Calculated properties

Q: What does DD-r2SCAN give for Bi on In's site in zinc-blende InP (F-43m) (in its lowest form at each charge)?
A: The isotropic principal value of the elastic dipole (positive if it expands the crystal) (charge 0) is 6.8 eV.

Task: estimate the HSE06 hybrid DFT result for a S-for-As substitution (S_As) in cubic AlAs (minimum-energy configuration at every charge state) (remark: not checked against measurements).
Answer: isotropic principal value of the elastic dipole (positive if it expands the crystal) (charge +1, Fermi level at the valence band top) -2.7 eV

Q: What does HSE06 hybrid DFT give for a Bi-for-Zn substitution (Bi_Zn) in cubic ZnTe (F-43m, no. 216) (minimum-energy configuration at every charge state) (remark: not checked against measurements)?
A: The isotropic principal value of the elastic dipole (positive if it expands the crystal) (charge +1, Fermi level at the valence band top) is 9.4 eV.

Q: What does r2SCAN meta-GGA give for Ag on Zn's site in zinc-blende ZnS (F-43m) (in its lowest form at each charge) (remark: not checked against measurements)?
A: The isotropic principal value of the elastic dipole (positive if it expands the crystal) (charge -1, Fermi level at the valence band top) is 3.2 eV.

Q: What does HSE06 hybrid DFT give for Be in an interstitial position (Beᵢ) in zinc-blende GaAs (ground-state configuration along the migration path) (remark: the same calculation in r2SCAN missed its lab check)?
A: The isotropic principal value of the elastic dipole (positive if it expands the crystal) (charge +2, Fermi level at the valence band top) is 4.9 eV.

Q: What does HSE06 hybrid DFT give for the complex formed by a La-for-Ca substitution and an O-for-F substitution (La_Ca–O_F) in fluorite CaF₂ (minimum-energy configuration at every charge state) (remark: not checked against measurements)?
A: The isotropic principal value of the elastic dipole (positive if it expands the crystal) (charge 0) is 5.4 eV.

Q: What does GGA-PBEsol give for Ir on Fe's site in bcc Fe (Im-3m) (remark: the same calculation in RPBE missed its lab check)?
A: The isotropic principal value of the elastic dipole (positive if it expands the crystal) is 8.5 eV.

Q: What does r2SCAN meta-GGA give for Ru in an interstitial position (Ruᵢ) in zinc-blende GaP (F-43m, no. 216) (ground-state configuration along the migration path) (remark: not checked against measurements)?
A: The isotropic principal value of the elastic dipole (positive if it expands the crystal) (charge 0) is 4.8 eV.

Task: estimate the DD-r2SCAN result for a substitutional Se impurity (Se_Ge) in diamond-cubic Ge (Fd-3m, no. 227) (minimum-energy configuration at every charge state).
Answer: isotropic principal value of the elastic dipole (positive if it expands the crystal) (charge +2, Fermi level at the valence band top) 4.7 eV

Q: What does r2SCAN meta-GGA give for a vacancy of Zn in zinc-blende ZnSe (F-43m) (in its lowest form at each charge) (remark: not checked against measurements)?
A: The isotropic principal value of the elastic dipole (positive if it expands the crystal) (charge -2, Fermi level at the valence band top) is -5.2 eV.